{"compound": "Al1 B2(10-11)", "space_group": "#191", "system": "6.1 Å thick film", "method": "LDA", "near-Fermi-level density of states (DOS, window half-width ≈ 0.2 eV) [states/eV per atom]": 0.289}
{"compound": "CsCl-type OsAl(110)", "system": "10.6 Å thick film", "method": "PBEsol", "near-Fermi-level density of states (DOS, window half-width ≈ 0.2 eV) [states/eV per atom]": 0.893}
{"compound": "Rh1 Sn4", "space_group": "#68", "method": "mTASK", "near-Fermi-level density of states (DOS, window half-width ≈ 0.2 eV) [states/eV per atom]": 0.301}
{"compound": "Ba1 Cu2 Si2 Sr1(11-20)", "space_group": "#164", "system": "6.1 Å thick film", "method": "PBEsol", "near-Fermi-level density of states (DOS, window half-width ≈ 0.2 eV) [states/eV per atom]": 0.744}
{"compound": "Hf1 N2 Ti1(11-20)", "space_group": "#194", "system": "4.6 Å thick film", "method": "HSE06", "near-Fermi-level density of states (DOS, window half-width ≈ 0.2 eV) [states/eV per atom]": 0.389}
{"compound": "Ag2 Sn1", "system": "(100)-cut slab, around 7 angstroms thick, outermost tin swapped out for zirconium", "method": "HSE06", "remark": "doubtful", "near-Fermi-level density of states (DOS, window half-width ≈ 0.2 eV) [states/eV per atom]": 0.470}
{"compound": "WMn2Si", "space_group": "Fm-3m", "system": "(110) surface, 6.1 Å film", "method": "WC", "near-Fermi-level density of states (DOS, window half-width ≈ 0.2 eV) [states/eV per atom]": 0.999, "near-E_F spin polarization [%]": -23.24, "largest atomic spin magnetic moment [Bohr magnetons]": 1.470}
{"compound": "Al1 Hf1", "system": "(110)-cut slab, around 12 angstroms thick, outermost hafnium swapped out for titanium", "method": "PBEsol", "near-Fermi-level density of states (DOS, window half-width ≈ 0.2 eV) [states/eV per atom]": 1.036}
{"compound": "Sc4Pd2Ag", "space_group": "R-3m", "system": "(0001) surface, 22.2 Å film", "method": "r2SCAN+rVV10", "near-Fermi-level density of states (DOS, window half-width ≈ 0.2 eV) [states/eV per atom]": 0.830}
{"compound": "Ge1 Sb1 Te3", "space_group": "#11", "system": "ultrathin sheet, layer count 1", "method": "LDA", "near-Fermi-level density of states (DOS, window half-width ≈ 0.2 eV) [states/eV per atom]": 0.550}
{"compound": "Cu1 Pd2 Sc3(110)", "space_group": "#123", "system": "4.6 Å thick film", "method": "r²SCAN", "near-Fermi-level density of states (DOS, window half-width ≈ 0.2 eV) [states/eV per atom]": 0.836}
{"compound": "W5Ir4Ni", "space_group": "P4/mmm", "system": "(110) surface, 5.8 Å film", "method": "PBEsol", "near-Fermi-level density of states (DOS, window half-width ≈ 0.2 eV) [states/eV per atom]": 0.934}